First-principles data

Task: estimate the TASK on r2SCAN+rVV10 geometries result for 2H-MoTe2 (P63/mmc) with As on 2.08% of the Te sites (5.4×10²⁰ cm⁻³) (bulk layered crystal, periodic array of neutral dopants, at the undoped r2SCAN+rVV10 lattice, no spin-orbit coupling) (remark: not checked against measurements; the mass is rough, as the band is strongly mixed).
Answer: band velocity relative to the undoped band's (corrected for the array's band folding, at the Fermi surface) 1.15

Task: estimate the r²SCAN result for Ge (Fd-3m) with Sn on 3.12% of the Ge sites (1.4×10²¹ cm⁻³) (periodic array of neutral dopants, at the undoped r2SCAN lattice, no spin-orbit coupling, conduction band edge taken at L) (remark: not checked against measurements).
Answer: band velocity relative to the undoped band's (corrected for the array's band folding, conduction band, at the level that one electron per dopant would reach) 1, spectral weight kept by the unfolded band (conduction band, at the level that one electron per dopant would reach) 98 %, share of the band on Sn (conduction band, at the level that one electron per dopant would reach) 2.8 % and share of the band on the replaced atom before doping (conduction band, at the level that one electron per dopant would reach) 3.1 %

Q: What does LAK on r2SCAN geometries give for β-Ga2O3 (space group C2/m) doped with 1.6×10²¹ cm⁻³ Al (4.17% substitution on the Ga sublattice) (periodic array of neutral dopants, site beside 6 O, at the undoped r2SCAN lattice, site symmetry m, no spin-orbit coupling) (remark: not checked against measurements; another form is close in energy, and other methods may prefer it)?
A: The band velocity relative to the undoped band's (corrected for the array's band folding, conduction band, at the level that one electron per dopant would reach) is 0.99, the spectral weight kept by the unfolded band (conduction band, at the level that one electron per dopant would reach) is 99 %, the share of the band on Al (conduction band, at the level that one electron per dopant would reach) is 0.6 % and the share of the band on the replaced atom before doping (conduction band, at the level that one electron per dopant would reach) is 2.1 %.

Task: estimate the r²SCAN result for SiGe:Sb (F-43m, N_Sb = 3.7×10²⁰ cm⁻³, 1.56% of Si sites) (ordered alloy, periodic array of neutral dopants, at the undoped r2SCAN lattice, no spin-orbit coupling) (remark: not checked against measurements).
Answer: band velocity relative to the undoped band's (corrected for the array's band folding, at the Fermi surface) 0.99, spectral weight kept by the unfolded band (at the Fermi surface) 97 %, share of the band on Sb (at the Fermi surface) 3.4 % and share of the band on the replaced atom before doping (at the Fermi surface) 0.7 %

Task: estimate the LAK on r2SCAN geometries result for GaAs:Cd (F-43m, N_Cd = 6.9×10²⁰ cm⁻³, 3.12% of Ga sites) (periodic array of neutral dopants, at the undoped r2SCAN lattice, no spin-orbit coupling) (remark: not checked against measurements).
Answer: band velocity relative to the undoped band's (corrected for the array's band folding, at the Fermi surface) 0.97, spectral weight kept by the unfolded band (at the Fermi surface) 84 %, share of the band on Cd (at the Fermi surface) 4.3 % and share of the band on the replaced atom before doping (at the Fermi surface) 0.9 %

Task: estimate the HSE06 on r2SCAN geometries result for 3C-SiC (F-43m) with P on 1.56% of the Si sites (7.6×10²⁰ cm⁻³) (periodic array of neutral dopants, at the undoped r2SCAN lattice, no spin-orbit coupling) (remark: not checked against measurements).
Answer: band velocity relative to the undoped band's (corrected for the array's band folding, at the Fermi surface) 1, spectral weight kept by the unfolded band (at the Fermi surface) 99 %, share of the band on P (at the Fermi surface) 2.8 % and share of the band on the replaced atom before doping (at the Fermi surface) 1.1 %

Q: What does r²SCAN give for InGaZnO4 (R3m) with Zr on 25% of the In sites (3.1×10²¹ cm⁻³) (crystal with Ga and Zn in separate layers, periodic array of neutral dopants, at the undoped r2SCAN lattice, no spin-orbit coupling) (remark: not checked against measurements)?
A: The band velocity relative to the undoped band's (corrected for the array's band folding, at the Fermi surface) is 0.89, the spectral weight kept by the unfolded band (at the Fermi surface) is 84 %, the share of the band on Zr (at the Fermi surface) is 7.1 % and the share of the band on the replaced atom before doping (at the Fermi surface) is 6.0 %.

Task: estimate the LAK on r2SCAN geometries result for the P-4m2 phase of Si3Ge with indium substituted for 6.25% of its germanium atoms (7.5×10²⁰ dopants per cm³) (ordered alloy, periodic array of neutral dopants, at the undoped r2SCAN lattice, no spin-orbit coupling) (remark: not checked against measurements).
Answer: band velocity relative to the undoped band's (corrected for the array's band folding, at the Fermi surface) 0.96, spectral weight kept by the unfolded band (at the Fermi surface) 75 %, share of the band on In (at the Fermi surface) 9.3 % and share of the band on the replaced atom before doping (at the Fermi surface) 2.1 %